Calculated properties

When Cu1 La1 P2 Zn1 (P3m1, No. 156) is calculated with r2SCAN, the mean atomic volume is 19.3 Å³ per atom. We ran HSE06 on Ag3 F7 Mn1 (Cm, No. 8) and found that its theoretical band gap is 2.45 eV. We ran r2SCAN on kagome FeSn (P6/mmm, No. 191) and found that its particle elongation (Gibbs–Wulff construction) is 1.05, its flatness of the Wulff polyhedron is 1, its Wulff area fraction of the main facet family is 43 %, its Wulff-averaged surface energy is 1.07 J/m², its energy of formation for a particle 5 nanometres in size is 0.226 eV/atom and its sphericity Ψ of the equilibrium particle shape is 0.93. When TlBi16Sc15O48 (R3) is calculated with r2SCAN, the formation energy per atom is -2.44 eV/atom. When O10 Sn4 Ti1 (P-42_1m, No. 113) is calculated with HSE06, the theoretical minimum direct energy gap is 3.18 eV, the theoretical band gap including spin-orbit coupling is 3.19 eV, the crystal density is 6.47 g/cm^3 and the decomposition energy (negative if stable) is 23 meV atom⁻¹. When Al2 Hg1 Te4 (I-4, No. 82) is calculated with the study of doping limits (r²SCAN+rVV10, against HSE06's band edges), the n-type Fermi-level pinning position below the conduction band edge is 0.35 eV and the E_F − E_V at the p-type doping limit is 0.37 eV. We ran r2SCAN on Ba2 Ga1 Zn1 (P2_1/m, No. 11) (remark: the magnetic order is undecided) and found that its site magnetic moment (max.) is 0.07 Bohr magnetons, its saturation magnetisation μ_0M_s is 0.05 T and its absolute value of the spin polarization at E_F is 22 %. When Co2 I1 Sr2 (P6_3/mmc, No. 194) is calculated with r2SCAN, the formation energy per atom is -0.47 eV/atom. When As1 Hg1 Rb1(11-20) surface (P6_3/mmc, No. 194) is calculated with r²SCAN+rVV10, the surface energy per unit area is 0.45 J/m². When Mn1 Pd5 Sb1 (P4/mmm, No. 123) is calculated with r2SCAN, the shear modulus of elasticity is 54 GPa and the E-modulus is 146 GPa. When Al3 Fe1 Ta2 (P6_3/mmc, No. 194) is calculated with r2SCAN, the site magnetic moment (max.) is 2.19 Bohr magnetons, the saturation magnetisation μ_0M_s is 0.00 T, the absolute value of the spin polarization at E_F is 0.00 % and the energy change from FM to the most stable non-FM ordering is -46 meV per magnetic atom. We ran r²SCAN+rVV10 on Bi3Te4 (R-3m) and found that its formation energy per atom is -0.19 eV/atom. When Hf5 N6 Zr1 (P6_3/mmc, No. 194) is calculated with r2SCAN, the formation energy per atom is -1.94 eV/atom. We ran r2SCAN on In1 Ni2 Sm2 (Cmmm, No. 65) (remark: 4f levels left out) and found that its theoretical band gap is 0.00 eV. When N5 Na1 Ta3(110) surface (Cmcm, No. 63) is calculated with r2SCAN, the surface energy per unit area is 1.18 J/m². We ran r²SCAN+rVV10 on O4 Sn1 Sr2 (Pbam, No. 55) and found that its shear modulus of elasticity is 59 GPa and its E-modulus is 151 GPa. When Cu1 Mg2 O8 V2 (P2_1/c, No. 14) is calculated with r²SCAN+U, the ΔG_OH* is 2.01 eV, the Gibbs free energy change for converting adsorbed OH to adsorbed O is 2.39 eV and the distance of the descriptor ΔG(*O) − ΔG(*OH) from 1.6 eV is 0.79 eV. When B32 N1 Y8 (Imm2, No. 44) (without spin polarization) is calculated with r2SCAN, the mean atomic volume is 10.1 Å³ per atom. We ran HSE06 on La8Sc7VO24 (P-1) and found that its crystal density is 5.90 g/cm^3 and its decomposition energy (negative if stable) is 3 meV atom⁻¹. We ran HSEsol on Ge7 Mg1 Sc16 Se32 (P-43m, No. 215) and found that its mean atomic volume is 25.0 Å³ per atom. We ran r²SCAN+rVV10 on Sn3 Sr1 Te4 (P4/mmm, No. 123) and found that its net spin moment is 0.00 μ_B/atom. We ran PBEsol on Mo6Fe7 (R-3m) (remark: the magnetic order is undecided) and found that its site magnetic moment (max.) is 1.14 Bohr magnetons, its saturation magnetisation μ_0M_s is 0.23 T and its absolute value of the spin polarization at E_F is 13 %. When Mo1 Os1 Ta2 (Fm-3m, No. 225) is calculated with r2SCAN, the surface energy γ of the lowest-energy face in its most stable termination is 2.93 J/m² and the work function ϕ of the energetically favoured termination of the easiest-to-form crystal face is 4.82 eV. When BaAuGa (P63/mmc) is calculated with LDA, the shear modulus of elasticity is 14 GPa and the E-modulus is 38 GPa. We ran r2SCAN on Fe4 Ni3 (I4/mmm, No. 139) and found that its formation energy per atom is -0.08 eV/atom. When Al1 Hg1 In1 Te4 (I-4, No. 82) is calculated with r²SCAN+rVV10, the mean atomic volume is 33.6 Å³ per atom. We ran r²SCAN+rVV10 on Cl3 Mg1 Rb1(10-10) surface (P6_3/mmc, No. 194) and found that its surface energy per unit area is 0.31 J/m². When Ba24 Mn7 O40 Sb1 (Imm2, No. 44) is calculated with r²SCAN+U (remark: the magnetic order is undecided), the site magnetic moment (max.) is 3.06 Bohr magnetons, the saturation magnetisation μ_0M_s is 0.02 T and the energy change from FM to the most stable non-FM ordering is -2 meV per magnetic atom. When Nb3MoSe8 (P63/mmc) is calculated with r²SCAN+rVV10 (remark: the magnetic order is undecided), the site magnetic moment (max.) is 0.31 Bohr magnetons, the saturation magnetisation μ_0M_s is 0.00 T, the absolute value of the spin polarization at E_F is 0.00 % and the energy change from FM to the most stable non-FM ordering is -1 meV per magnetic atom. We ran r²SCANh on Sn7WO16 (R-3) and found that its crystal density is 8.06 g/cm^3 and its decomposition energy (negative if stable) is 148 meV atom⁻¹. When O15 Sr3 Ta5 (P4/mbm, No. 127) is calculated with HSE06, the mean atomic volume is 13.3 Å³ per atom. When Heusler LiNi2Sn(331) surface (without spin polarization) is calculated with r2SCAN, the surface energy per unit area is 1.19 J/m².